Crystal & Symmetry & System & Functional & Remark & Result \\
\hline
amorphous phase of In-Ga-Zn-O with 10:1:1 cation stoichiometry & - & O atom (bonded to 4 In; 2.88 Å from the defect) at interstitial H (charge +1; as a hydroxyl; nearest metals In at 2.6 Å, In at 2.7 Å, In at 2.8 Å, Ga at 3.0 Å and In at 3.2 Å) & r2SCAN & not checked against measurements; a learned potential made the glass; without the cell's charged background, about 0.2 eV higher per unit of positive charge; with the core hole its sign may differ & O 1s binding energy shift in the initial-state approximation, relative to the O mean in the pristine film 0.28 eV; initial-state O 1s core-level shift (CLS) from the same atom's binding energy in the pristine structure 0.13 eV \\
Au adatom on W(110) & - & - & r²SCAN+rVV10 & this method missed its lab check on metal adatoms & adatom binding energy relative to the free atom (negative = bound) -4.223 eV \\
amorphous In-Ga-Zn oxide (In:Ga:Zn = 3:2:1) & - & O atom (bonded to 4 In; 2.70 Å from the defect) at interstitial H (charge -1; as H on metal; nearest metals In at 1.9 Å, In at 1.9 Å, Zn at 2.7 Å, In at 3.2 Å and In at 3.3 Å) & r2SCAN & not checked against measurements; a learned potential made the glass; usually not the lowest form at this charge; without the cell's charged background, about 0.2 eV higher per unit of positive charge; with the core hole its sign may differ & O 1s binding energy shift in the initial-state approximation, relative to the O mean in the pristine film -0.60 eV; initial-state O 1s core-level shift (CLS) from the same atom's binding energy in the pristine structure -0.28 eV \\
gaseous Ru(C6H6)2 & - & name: bis(benzene)ruthenium & binary-encounter-Bethe (BEB) theory on Hartree-Fock orbitals with an ωB97M-V threshold & not checked against measurements; Hartree-Fock's electronic state may differ from DFT's & total EI cross section (50 eV) 30.8 Å²; total EI cross section (70 eV) 32.4 Å²; total EI cross section (100 eV) 31.5 Å²; total EI cross section (200 eV) 25.0 Å²; total EI cross section (500 eV) 14.7 Å²; total EI cross section (1000 eV) 8.92 Å² \\
a-InGaZnO$_{4}$ (cooling rate 270 K/ps) & - & O atom (bonded to 3 In and 1 Zn; 3.60 Å from the defect) at an O vacancy holding one H (charge +1; as H on metal; the missing O was bonded to 2 In and 2 Zn; nearest metals Zn at 1.7 Å, Zn at 2.0 Å, In at 2.1 Å, In at 3.0 Å and In at 3.5 Å) & HSE06 on r²SCAN geometries & such values missed their lab check; a learned potential made the glass & ¹⁷O quadrupole coupling constant (C_Q) 3.64 MHz \\
B-tantalum pentoxide & C2/c, #15 & As-for-O substitution (As$_{\mathrm{O}}$), on the 8f site with 2 Ta neighbours at a mean 1.92 Å & HSE06 & a further charge may be stable; not checked against measurements & highest stable defect charge state 5 e; lowest stable charge state q -1 e \\
Co_4/θ-TaN(0001)-Ta (clean surface, Ta-terminated) & - & unreacted with the surface & PBEsol & the same calculation in r2SCAN+rVV10 missed its lab check; its magnetic state differs between methods & energy of the heaped or upright form less the flat-lying form 1.85 eV \\
amorphous HfO$_{2}$ surface with an OH density of 6.7 nm⁻² & - & reaction O-H* + Hf(NMe2)4 → O-Hf(NMe2)3* + HNMe2 (Hf(NMe2)4 = tetrakis(dimethylamido)hafnium) at a full inhibitor layer of hexanethiol (bound by HexSH + OH* → C6H13S* + H2O; 4.2 per nm²), 1.19 nm² cell & optB88-vdW//r²SCAN+rVV10 & not checked against measurements; one patch of a glass that a learned potential made & energy of the adsorbed products relative to the separated reactants 1.78 eV; reaction energy from the separated reactants to the separated products 0.20 eV \\
initially unpassivated platinum (110) surface with chlorine adsorbed to an areal density of 2.3 atoms/nm² & - & 0.87 nm² cell & RPBE//r²SCAN+rVV10 & its electronic state is in doubt; r2SCAN+rVV10 missed its lab check on level shifts; r2SCAN+rVV10's magnetism here may be an artefact & work function (WF) 5.33 eV; change in work function from the unmodified surface 0.21 eV \\
amorphous TiO$_{2}$ surface with an OH density of 4.1 nm⁻² & - & reaction [C5H5N]H* + Hf(NMe2)4 → [C5H5N]Hf(NMe2)3* + HNMe2 (Hf(NMe2)4 = tetrakis(dimethylamido)hafnium) at a full inhibitor layer of pyridine (bound by pyridine + H* → C5H6N*; 1.4 per nm²), less one molecule per cell,, 1.46 nm² cell & HSE06-D3(BJ)//r²SCAN+rVV10 & not checked against measurements; a product has no bond to the surface, and might desorb; one patch of a glass that a learned potential made & energy of the adsorbed products relative to the separated reactants -1.77 eV; reaction energy from the separated reactants to the separated products -0.82 eV \\
otherwise bare Si(001)-(2×1) with one Ge atom immediately beneath the site & - & reaction SiH3* → SiH2* + H* (decomposition of an adsorbed fragment; the group's H moves to a surface Si atom that is three or more bonds from its site, and its Si atom bonds to a surface Si atom that is bonded to its site) at the two atoms of one dimer (Si-SiH3 and Si-H), 2.36 nm² cell & r²SCAN+rVV10 & this method missed its lab check on barriers; a bare dimer is flat rather than buckled in some state; a spin crossing wasn't calculated; a structure isn't fully relaxed & energy barrier 0.92 eV \\
planar-constrained hexagonal h-AlN with 16.7% of the cations replaced by Sc & - & clamped to the wurtzite phase's (0001) plane at +1% biaxial strain, one quasi-random Al40Sc8N48 cell & LDA & the same calculation in HSE06 missed its lab check & calculated band gap (counting any defect levels) 1.9 eV \\
amorphous phase of In-Ga-Zn-O with 1:1:4 cation stoichiometry & - & Zn atom (bonded to 4 O; 3.74 Å from the defect) at an O vacancy holding one H (charge -1; as H on metal; the missing O was bonded to 4 Zn; nearest metals Zn at 1.5 Å, Zn at 1.7 Å, In at 2.1 Å, Zn at 2.7 Å and Zn at 3.3 Å) & r2SCAN & such values missed their lab check; a learned potential made the glass; it may ionize in a larger cell; metals trap two of the electrons, and in HSE06 such forms are almost never as stable as charge +1 & C_Q(⁶⁷Zn) -14.7 MHz; EFG tensor asymmetry 0.70 \\
wurtzite GaN alloyed with Zn and Ti at 8.33% and 8.33% of the cation sites, respectively & - & (0001) film at 0% biaxial strain, one quasi-random Ga40Zn4Ti4N48 cell, single domain & r2SCAN & the same calculation in r2SCAN+rVV10 missed its lab check & d33,f (clamped film, out-of-plane) 2.34 pm/V \\
amorphous SiO$_{2}$ surface with an OH density of 4.1 nm⁻² & - & full inhibitor layer of FC6H4NH2 (bound by FC6H4NH2 + OH* → C6H5NF* + H2O), 1.45 nm² cell, 3.4 molecules per nm² & ωB97M-V//r²SCAN+rVV10 & r2SCAN+rVV10 missed its lab check on layers' densities and losses; one patch of a glass that a learned potential made; the full layer is unfavourable at 200 °C and 100 Pa; the slab has a lower form; this layer may not form & mean reaction energy, ΔE$_{rxn}$, per molecule 0.07 eV; reaction energy for re-adsorption of the most weakly bound molecule 0.19 eV \\
tin adatom on a free-standing trigonal-prismatic (2H) MoSe$_{2}$ monolayer & - & - & rev-vdW-DF2 & such values missed their lab check & (+/2+) defect level above the top of the valence band -0.23 eV; (+/2+) defect level below the bottom of the conduction band 1.72 eV; ε(+2/+1) vs. vacuum -5.76 eV; (0/+) defect level above the top of the valence band 0.62 eV; (0/+) defect level below the bottom of the conduction band 0.87 eV; ε(+1/0) vs. vacuum -4.91 eV \\
Sb substituting on the Si site at the (211) twin interface in C11b-type WSi$_{2}$ & - & one solute atom per 0.85 nm² & RPBE & not checked against measurements & free-surface minus interface segregation energy per solute atom (Rice-Wang, negative = embrittling), with the most stable site on either fracture surface -2.01 eV \\
amorphous phase of In-Ga-Zn-O with 1:3:6 cation stoichiometry & - & Ga atom (bonded to 4 O; 3.88 Å from the defect) at an O vacancy (charge +2; the missing O was bonded to 1 In and 3 Zn; nearest metals Zn at 2.2 Å, In at 2.4 Å, Zn at 2.8 Å, Ga at 3.0 Å and Zn at 3.0 Å) & r2SCAN & not checked against measurements; a learned potential made the glass; without the cell's charged background, about 0.2 eV higher per unit of positive charge; with the core hole its sign may differ & Ga 1s binding energy shift in the initial-state approximation, relative to the Ga mean in the pristine film 0.27 eV; initial-state Ga 1s core-level shift (CLS) from the same atom's binding energy in the pristine structure 0.39 eV \\
gaseous Bi(OH) & - & name: hydroxobismuth & ωB97X-D3(BJ) & - & Bi partial atomic charge (Hirshfeld) 0.23 e; sum of Hirshfeld atomic charges over the OH ligand -0.24 e; net Hirshfeld spin population at the Bi site 1.87; sum of Hirshfeld spin populations on O and H of the hydroxo ligand 0.13 \\
H⁻ formation from SiH$_{2}$=NH by gas-phase DEA with SiHNH as the neutral co-product & - & parent molecule: silanimine & r²SCAN-D4//ωB97X-D3(BJ) & not checked against measurements & 0 K thermochemical threshold energy 2.55 eV \\
reaction of Si(OH)$_{3}$(OS(O)$_{2}$(OH)) with H$_{3}$PO$_{4}$ in water to give Si(OH)$_{3}$(OP(O)(OH)$_{2}$) and H$_{2}$SO$_{4}$ & - & undissociated molecules at 1 mol/L in pure water, no explicit solvent & LC-ωPBE-D3(BJ)/SMD//B3LYP-D4 & checked against only a few measurements & free-energy change ΔG from reactants to products at 25 °C -7.4 kJ/mol \\
NH2 adsorbed on bare Ti(0001) & - & coverage 0.84 per nm², intact & vdW-DF2 & at best metastable, as a reacted form is lower in r2SCAN+rVV10 & shortest bond from adsorbate N to surface Ti 2.20 Å \\
acid dissociation C$_{4}$H$_{5}$O$_{4}$⁻ ⇌ C$_{4}$H$_{4}$O$_{4}$²⁻ + H⁺ in aqueous solution & - & ligand, in any protonation state: succinate & ωB97M-V/SMD//B3LYP-D4 with no outer waters and a literature proton hydration energy & this method missed its lab check; the method's mean absolute error on like measurements is 3.0 log units & pK_a at 25 °C 7.9; standard molar Gibbs energy of reaction at 25 °C 44.9 kJ/mol \\
H interstitial near the Ge(001) interface with GeO$_{2}$ & - & 4.2 Å into the Ge from interface 1, bonded to 2 Ge at charge +1, bonded to 1 Ge at charge -1 & HISS & one site in one model; its rebonding leaves an atom further out short of a bond; the same calculation in HSE06 missed its lab check & +1/-1 trap level above the germanium valence band edge 0.57 eV \\
Ir & Fm-3m & free-standing 0.77 nm thick (100) film, 4 atomic layers, with 6.7 H atoms/nm² adsorbed in an ordered layer on the top face, 300 K, current along [001] & PBEsol + non-self-consistent spin-orbit coupling on rescaled r²SCAN geometries & not checked against measurements & width-normalized ballistic conductance at ΔE$_{F}$ = -0.2 eV 14.7 G₀/nm; width-normalized ballistic conductance at ΔE$_{F}$ = -0.1 eV 15.5 G₀/nm; width-normalized ballistic conductance at ΔE$_{F}$ = +0.1 eV 14.4 G₀/nm; width-normalized ballistic conductance at ΔE$_{F}$ = +0.2 eV 13.7 G₀/nm \\
Si(100)-(2×1), with one H on each dimer atom & - & F atom (in C4F5; bonded to C; F-C 1.36 Å) of reacted hexafluorobutadiene (split into C4F5 (on Si) and F (on Si)), coverage 0.85 per nm² & r²SCAN ΔSCF on r²SCAN+rVV10 geometries & not checked against measurements; other products may be lower & F 1s CLS (ref. F bonded to C in C$_{4}$F$_{6}$ gas, heavy-neighbour distance 1.35 Å) -1.93 eV; initial-state part of the F 1s shift (relative to F bonded to C in gaseous C4F6, 1.35 Å from its heavy neighbour) -0.38 eV; final-state (screening) part of the F 1s shift (relative to F bonded to C in gaseous C4F6, 1.35 Å from its heavy neighbour) -1.55 eV \\
gaseous TaCl4(OiPr) & - & name: tetrachloro(isopropoxo)tantalum & ωB97M-V without VV10//ωB97X-D3(BJ) & - & μ$_{tot}$ 4.18 D \\
periclase (magnesium oxide) & - & Cr-for-Mg substitution (Cr$_{\mathrm{Mg}}$), in its lowest form at each charge & DD-r²SCAN & the supercell may bias an open shell's anisotropy; not checked against measurements & min. slope of formation energy vs. (001) biaxial tensile strain across orientational variants of the defect, q = +2, E$_{F}$ = VBM -14 meV/%; max. slope of formation energy vs. (001) biaxial tensile strain across orientational variants of the defect, q = +2, E$_{F}$ = VBM -4 meV/%; lowest slope of formation energy vs. tensile strain among defect orientations, uniaxial stress along [110], charge +2, Fermi level at the valence band maximum -7 meV/%; max. dE_f/dε over orientations (uniaxial stress ∥ [110], tensile ε > 0, q = +2, E$_{F}$ = E$_{VBM}$) -2 meV/% \\
an O vacancy near the interface of SiO2 on the polar faces of GaN & - & 0.7 Å into the amorphous SiO2 from interface 1, the Ga face, (0001), of GaN against SiO2, at a site bonded to 2 Ga + 1 Si & HSE06 & one site in one model; one charge is only metastable; this method missed its lab check & optical (vertical) defect level for charge -1 → 0, referenced to the valence band edge of GaN 2.22 eV; structural relaxation energy after vertical charging, q = -1 to q = 0 1.14 eV; ΔQ (0/-1) 4.0 amu^½ Å \\
gaseous Co(SiH3)(CO)2 & - & name: dicarbonyl(silyl)cobalt & PBE0-D3(BJ)//ωB97X-D3(BJ) & a ground state's spin is unsure & singlet energy relative to the triplet (without ZPE) 0.23 eV \\
the reaction CH3OH* → CH3* + OH* on Ni-terminated δ-Ni2Si(100) (axes b < a < c) & - & - & r²SCAN+rVV10//rev-vdW-DF2 & the same calculation in rev-vdW-DF2 missed its lab check & barrier height from the adsorbed reactant to the transition state 1.39 eV; transition-state energy referenced to the vapour-phase reactant 0.39 eV \\
amorphous phase of In-Ga-Zn-O with 2:1:3 cation stoichiometry & - & 12 Ga atoms, defect-free, quenched sample 1 & r²SCAN with semicore states & such values missed their lab check; a learned potential made the glass & mean absolute ⁷¹Ga quadrupolar coupling constant C_Q over all sites 16.4 MHz; mean absolute ⁷¹Ga quadrupolar coupling constant C_Q over the 6 sites coordinated by 4 O atoms 14.7 MHz; mean absolute ⁷¹Ga quadrupolar coupling constant C_Q over the 6 sites coordinated by 5 O atoms 18.1 MHz \\